Task: estimate the EAM (force field) result for the (010) surface of CoFe (Cmmm) (12.0 Å film).
Answer: surface energy 1.77 J/m^2

Q: What does DFT-PBEsol give for a neutral aluminum antisite on the ruthenium site in RuAl$_{2}$ (No. 139) (calculated in a cell of 27 atoms)?
A: The computed occupied-unoccupied gap is 0.000 eV.

Q: What does DFT-PBEsol give for the (1 0 0) Re$_{3}$Ir surface (No. 139) (7.7 Å thick layer)?
A: The mean nearest-neighbor separation is 2.591 Å, the slab thickness between the outermost nuclei is 5.624 Å and the shortest interatomic contact is 2.568 Å.

Q: What does DFT-r2SCAN give for W$_{3}$MoSi$_{8}$ (No. 71)?
A: The D(E) averaged from about 0.4 eV below to about 0.4 eV above E$_{F}$ is 0.099 states/eV per atom.

Task: estimate the HSE06@PBE result for the (11-20) surface of K2PdC2 (P-3m1) (10.4 Å film).
Answer: ionisation energy 3.52 eV

Q: What does DFT (LDA) give for the (0 0 1) MgAg$_{2}$ surface (No. 71) (4.4 Å thick layer)?
A: The work function is 4.51 eV.

Q: What does PBE+D2 give for the (111) surface of C (Fd-3m) (12.3 Å film, hydrogen-capped)?
A: The ionisation energy is 3.51 eV.

Q: What does MACE-MPA-0 (machine-learned potential) give for a neutral interstitial oxygen atom in CsCaH$_{3}$ (caesium calcium hydride) (No. 166) (-1% biaxial epitaxial strain on (111) (ordered-phase indexing), 45-atom simulation cell, elemental phases as reference)?
A: The ΔE$_{f}$ is -4.04 eV.

Task: estimate the DFT-PBEsol result for a neutral germanium interstitial in melilite-type Ba$_{2}$ZnGe$_{2}$O$_{7}$ (24-atom supercell, elemental reference states).
Answer: ΔE$_{f}$ 3.01 eV

Task: estimate the MACE-MPA-0 (machine-learned potential) result for AgTeSe$_{2}$ (No. 139).
Answer: mean atomic volume 24.0 A^3/atom

Q: What does HSE06@PBE give for a neutral Hf-on-Zr antisite in HfZrO4 (P21) (24-atom cell)?
A: The computed largest energy gap near the Fermi level is 5.672 eV and the computed occupied-unoccupied gap is 5.672 eV.

Task: estimate the DFT (LDA) result for zirconium on the hafnium site in beta-hafnium nitride iodide (site fraction 1/8).
Answer: computed largest energy gap near the Fermi level 0.835 eV and computed occupied-unoccupied gap 0.835 eV